Calculated properties

## Ru2Ge3 [Pbcn], (100)-oriented surface, terminated by half a layer of Ge over Ge and Ru
DFT-r2SCAN results
WF: 4.71 eV

## C49 TiSi2 [Cmcm], dilute Ta solute
DFT-r2SCAN results
remark: it replaces Ti
solution energy E_sol at solute saturation: 0.48 eV
volume change of the host lattice: 1.6 Å³ per solute atom

## L21 Ru2TiSn, substitutional boron on the tin site (BSn)
DFT-HSE06 results
ε(-/0) − Ev: 0.00 eV
Ec − ε(-/0): 0.67 eV

## FeCoSn2 [P2/m], (101)-oriented surface, terminated by half a layer of Sn over half a layer of Fe, half a layer of Sn and 2 Sn
DFT-r2SCAN results
surface relaxation Δz of the outer Sn atoms (relative to the slab center, outward positive): 0.01 angstrom